rev-vdW-DF2 predicts that Rh(EtCp)(cyclo[CH₂CH₂CHCHCH₂CHCHCH]) adsorbed on Rh(100) (remark: a bond is so stretched that an adsorbate may be little more than its pieces) has a length of the longest Rh-C bond within the adsorbed species of 2.17 Å.